{"compound": "Mo monomer on Ta(110) with a quarter of the first-layer atoms replaced by Pb", "method": "r2SCAN+rVV10", "remark": "the adatom is metastable, as it's lower once it enters or rearranges the surface; the added element's arrangement is assumed", "d(ad–Ta), shortest, most stable site [Å]": 2.51, "adatom height at the lowest-energy site, relative to the outermost atom of the clean surface [Å]": 1.11, "net atomic charge from Bader analysis at the most stable site [e]": -0.39, "adatom local spin magnetic moment, magnitude, by Hirshfeld analysis at the energetically most favorable site [μB]": 0.00}